Calculations on CH3O adsorbed on the Co/Si termination of CoSi(100) with rev-vdW-DF2 yield a net Bader charge on the adsorbate of -0.77 e, a work function change on adsorption (one adsorbate per 1.17 nm²) of -0.33 eV and a highest harmonic wavenumber of the adsorbate of 3030 cm-1.

With r2SCAN-D4//ωB97X-D3(BJ), we obtain for the gas-phase dissociative ionization e⁻ + Pt(allyl)2 → Pt(allyl) + allyl⁺ + 2 e⁻ (remark: not checked against measurements) a thermochemical threshold energy at 0 K of 12.17 eV.

With HSE06-D3(BJ)//r2SCAN+rVV10, we obtain for the reaction PH3(g) + H* → PH2* + H2(g) (exchange with a surface group; the two bonds swap partners) at a surface Ge atom on Ge(111) surface with H termination (1.25 nm² cell) (remark: not checked against measurements) an adsorption energy before reaction (negative if bound) of -0.22 eV, a reaction energy (from the separated reactants to the separated products) of -0.42 eV, a reaction energy (from the separated reactants to the adsorbed products, before desorption) of -0.48 eV and a desorption energy of the gaseous product of 0.06 eV.

Calculations on a pair of neutral Se and Kr atoms in vacuum (lowest electronic state found, relative to the separate atoms) with scalar-relativistic CCSD(T) (remark: not checked against measurements) yield an interaction energy (0.6 Å apart) of 1101.8 eV, an interaction energy (0.7 Å apart) of 617.5 eV, an interaction energy (0.8 Å apart) of 371.7 eV, an interaction energy (0.9 Å apart) of 237.7 eV, an interaction energy (1 Å apart) of 157.6 eV and an interaction energy (1.1 Å apart) of 105.9 eV.

Calculations on In substituting for Ga in free-standing monolayer GaSe with r2SCAN+rVV10 yield a most stable charge with Fermi level in mid gap of 0.00 e.

Calculations on hydroxylated monoclinic HfO2(-111), with 2.3 terminal OH and 2.3 bridging OH per nm², after replacing 3.1 OH per nm² by F (1.31 nm² cell) with r2SCAN+rVV10 yield a number of broken back bonds in the cell of 0.0.

With scalar-relativistic LDA, we obtain for a pair of neutral H and Pt atoms in vacuum (lowest electronic state found, relative to the separate atoms) (remark: not checked against measurements; lacks spin-orbit coupling, which matters here) an interaction energy (0.45 Å apart) of 180.1 eV, an interaction energy (0.5 Å apart) of 130.6 eV, an interaction energy (0.6 Å apart) of 70.24 eV, an interaction energy (0.7 Å apart) of 38.14 eV, an interaction energy (0.8 Å apart) of 20.15 eV and an interaction energy (0.9 Å apart) of 9.681 eV.

With ωB97M-V//ωB97X-D3(BJ), we obtain for the ionizing electron–GeCl3(NC4H8) collision in the gas phase that yields the GeCl3 cation, a neutral NC4H8 fragment and 2 free electrons (ligand: pyrrolidino) (remark: not checked against measurements) a thermochemical threshold energy at 0 K of 11.52 eV.

With rev-vdW-DF2 on r2SCAN+rVV10 geometries, we obtain for one CO2 molecule in amorphous Si36O75H6 cell representing SiO2 with one OH per six silicon atoms (at one cell's bottleneck, centred 0.7 Å from the nearest atom of the undisturbed glass, closest contact O to H 1.97 Å) (remark: not checked against measurements; the glass is a bond-switching model; a lower path may be missing) a barrier to permeation (highest point of the easiest path through the glass, relative to the free gas) of 0.56 eV and a barrier to diffusion (highest point of the easiest path through the glass, relative to the lowest site) of 0.86 eV.

Calculations on a regular Si-Si bond near the interface of SiO2 on Si(001) under 1.5% biaxial compression (1.5 Å into the Si from interface 1, at a site bonded to 1 O + 3 Si) with HSE06 (remark: one site in one model) yield a net spin moment (charge state +2) of 0.00 μB and a shortest distance across the vacancy, Si-Si (charge state +2) of 3.05 Å.

Calculations on an O vacancy in amorphous Ga2O3 (180-atom sample no. 1) with HSE06 (relaxed in HSE06) + transition-state theory with r2SCAN prefactors (remark: a learned potential made the glass; not checked against measurements) yield an activation energy of the defect's diffusivity (charge +2, 100 to 400 °C) of 2.06 eV and a log10 of the diffusivity's Arrhenius prefactor in cm²/s (charge +2, 100 to 400 °C) of -0.3.

Calculations on a Ga-vacancy complex (Ga_Si–V_Si) in Si (net spin 1 μB at charge 0 and 2 μB at charge -1) with r2SCAN (remark: the spin is unsure; this method missed its lab check) yield a transition level above valence band (0/-1) of 0.45 eV and a transition level below conduction band (0/-1) of 0.33 eV.

Calculations on an adsorbed Cu cluster of 6 atoms on alpha-cristobalite SiO2 (101) having 4.9 Si-CH3 terminations per nm² (lowest form found, unreacted with the surface) with rev-vdW-DF2 (remark: the same calculation in r2SCAN+rVV10 missed its lab check) yield a binding energy per atom against isolated adatoms (positive if bound) of 1.73 eV, an energy to detach one atom as an isolated adatom of 2.50 eV, an energy per atom relative to the bulk metal of 1.61 eV, a binding energy per atom against free atoms (positive if bound) of 1.99 eV, an energy to split into adsorbed clusters of 4 and 2 atoms of 1.90 eV and an energy to split into adsorbed clusters of 3 and 3 atoms of 2.84 eV.

Calculations on amorphous Ti47N33O20 with one Ti atom replaced by Ir (mean over sites) with PBEsol on r2SCAN geometries (remark: not checked against measurements; a learned potential made the glass) yield a substitution energy (against bulk Ir and bulk Ti) of 3.94 eV.

With r2SCAN, we obtain for a Ga atom (bonded to 4 O; 3.41 Å from the defect) at interstitial H (charge -1; as H on metal; nearest metals Ga at 1.6 Å, Zn at 2.0 Å, Zn at 2.4 Å, Ga at 3.1 Å and Zn at 3.1 Å) in InGaZnO4 (amorphous, quench rate = 3 K/ps) (remark: such values missed their lab check; a learned potential made the glass; usually not the lowest form at this charge) a quadrupole coupling C_Q of ⁷¹Ga of -14.0 MHz and a field-gradient asymmetry η of 0.71.

Calculations on a top In atom (originally bonded to 3 O and 3 F) carrying 2 H (the surface has 2 F fewer) on fluorinated bixbyite In2O3(111), with 3.4 F per nm² (1.78 nm² cell) with r2SCAN+rVV10 (remark: a state may be metastable) yield a Bader charge of the In atom of 1.80 e, a total Bader charge of the ligands of -0.92 e, an outward displacement of the In atom of 0.11 Å, a length of the In atom's shortest bond to the surface of 2.12 Å and a number of the In atom's remaining bonds to the surface of 4.